Calculated properties

Mg$_4$RhAu$_2$Ag in R$\bar{3}$m; r2SCAN+SOC; electronic DOS in a window of about ±0.2 eV centered on the Fermi energy: 0.317 states/eV per atom